ZnSe in F-43m, coherent twin boundary on (111), a rotation twin, under 3% compressive strain along the plane's normal, counting the work against that constant stress
functional: PBEsol on r2SCAN geometries
electron potential energy discontinuity at the fault, positive if higher on the cation-face side: 0.007 eV

gaseous Ru(CO)2(PMe3), name: dicarbonyl(trimethylphosphine)ruthenium
functional: PBE0-D3(BJ)//ωB97X-D3(BJ)
singlet–triplet splitting ΔEST (triplet minus singlet, no ZPE): 0.30 eV

a 3-layer stack of InSe in AbbA CaaC AbbA stacking, sites lettered from the bottom, anions in capitals, doped by two symmetric gates, carriers at 300 K, atoms held fixed
functional: rev-vdW-DF2 with spin-orbit coupling
remark: not checked against measurements
layer-resolved carrier fraction (layer 1 from the bottom, ne = 1×10¹³ cm⁻²): 0.33
layer-resolved carrier fraction (layer 2 from the bottom, ne = 1×10¹³ cm⁻²): 0.34
layer-resolved carrier fraction (layer 3 from the bottom, ne = 1×10¹³ cm⁻²): 0.33
layer-resolved carrier fraction (layer 1 from the bottom, ne = 3×10¹³ cm⁻²): 0.33
layer-resolved carrier fraction (layer 2 from the bottom, ne = 3×10¹³ cm⁻²): 0.33
layer-resolved carrier fraction (layer 3 from the bottom, ne = 3×10¹³ cm⁻²): 0.33

β-phase Si3N4 (0001) surface with areal densities of 6.0 NH2/nm² and 6.0 NH/nm², band of the antisymmetric N-H stretch of weakly hydrogen-bonded NH2 bonded to Hf and Si (one mode per cell) at the reacting site after the step N-HfCl3* + NH3 → N-HfCl2(NH2)* + HCl (earlier: HfCl4 binds at N-H and loses Cl as HCl), 1.5 nm² cell
functional: rev-vdW-DF2
remark: such values missed their lab check in r2SCAN+rVV10; the product may have lower forms
harmonic wavenumber: 3473 cm^-1

one Ag atom on free-standing monolayer 1T-SnS2 with two S vacancies, one in each face and as close as they can be
functional: rev-vdW-DF2 on r2SCAN+rVV10 geometries
remark: the same calculation in r2SCAN+rVV10 missed its lab check
E_bind at the most favourable binding site, free-atom reference, positive when bound: 1.93 eV
transition-state energy for penetration relative to the free atom: -1.13 eV
ΔE at the most stable site, relative to an adatom on the defect-free sheet: -0.35 eV
saddle-point energy for permeation through the sheet, relative to an adatom on the pristine sheet: 0.44 eV

SiCl2OC(CH3)(CHC(CH3)(O))(ads) → acac(ads) + SiCl2(ads) on CoSi(100) (Co/Si-terminated), acac: acetylacetonate
functional: harmonic transition-state theory on optB88-vdW//rev-vdW-DF2
remark: the same calculation in rev-vdW-DF2 missed its lab check on barriers
log10 of the forward rate constant in s⁻¹ at 200 °C: 5.4
log10 of the forward rate constant in s⁻¹ at 300 °C: 7.0
log10 of the forward rate constant in s⁻¹ at 400 °C: 8.0
log10 of the site-normalized backward rate constant in s⁻¹ at unit coverages, 300 °C: 13.1

aqueous [Ni(C6H4O2)(H2O)4], octahedral, triplet, ligand bound by 2 phenolic O; ligand, in any protonation state: catecholate
functional: ωB97M-V/SMD//B3LYP-D4 with no outer waters
remark: a structure keeps a stray imaginary mode
Wiberg bond order from Ni to the ligand's phenolic O: 0.24
Ni–OH₂ bond order (Wiberg): 0.14

interstitial hydrogen in amorphous indium gallium zinc oxide (In:Ga:Zn = 10:1:1), mean over O sites bonded to 3 In
functional: r2SCAN meta-GGA
remark: a learned potential made the glass; not checked against measurements
energy relative to the mean O site, charge state +1: -0.25 eV

second intermediate along the pathway by which HCl breaks the Si–O bond of SiF3-OSiH3 (a cluster representing SiO2) in water, 3 further explicit waters, etchant at 1 mol/L, its parts already together, associative path; at this point: adduct
functional: B3LYP-D4/C-PCM
silicon–oxygen separation along the bond to the leaving group: 1.686 Å

monoclinic HfO2, (C_O + Si_Hf) complex, charge +3, spin 1/2, on the O site with 3 Hf at a mean 2.08 Å, about C1 symmetry, nucleus: Hf with 7 O at 2.04 to 2.42 Å, 3.2 Å from the atom with the most spin
functional: HSE06 hybrid DFT
remark: the isotropic part lacks core polarization
A_iso(¹⁷⁷Hf): 41.9 MHz
¹⁷⁷Hf anisotropic hyperfine parameter b (A∥ = a + 2b): 2.72 MHz

zinc-blende GaAs in F-43m, O on As's site, charge 0, spin 1/2, about C3v symmetry, nucleus: O with 3 Ga at 2.01 Å, part of the defect, 3.03 Å from the atom with the most spin
functional: HSE06 hybrid DFT
remark: this charge is never the stable one
¹⁷O HFC principal value Aii (lowest in magnitude): -135 MHz
oxygen-17 hyperfine interaction tensor eigenvalue with the middle absolute value: -135 MHz
¹⁷O HFC principal value Aii (greatest in magnitude): -152 MHz
core-polarization contribution to the ¹⁷O isotropic hyperfine coupling constant: 1.63 MHz

bare (111) face of copper, RuO4 adsorbed on a full inhibitor layer of 1,2,4-triazole (bound by triazole → C2H2N3* + ½ H2; 5.4 per nm²), 1.48 nm² cell, gas at 10 Pa
functional: transition-state theory on r2SCAN+rVV10
remark: not checked against measurements; it binds more strongly between the inhibitors; with estimated vibrations
lg θeq for molecular adsorption at 250 °C, with no reactions considered: -7.6